First-principles data

HSE06 on r2SCAN geometries run on amorphous Ga-Zn oxide (Ga:Zn = 2:1), O atom (bonded to 3 Ga and 1 Zn; 3.36 Å from the defect) at interstitial H (charge -1; as H on metal; nearest metals Ga at 1.6 Å, Zn at 1.8 Å, Ga at 3.0 Å, Ga at 3.1 Å and Ga at 3.2 Å) (remark: such values missed their lab check; a learned potential made the glass; usually not the lowest form at this charge; includes a lasting rearrangement of the glass) finished: C_Q(¹⁷O) = -3.36 MHz
r2SCAN with semicore states run on gallium zinc oxide (amorphous, 1 Ga per 1 Zn), O atom (bonded to 2 Ga and 2 Zn at 1.85 to 2.08 Å), defect-free, quenched sample 4 (remark: such values missed their lab check; a learned potential made the glass) finished: C_Q(¹⁷O) = 2.07 MHz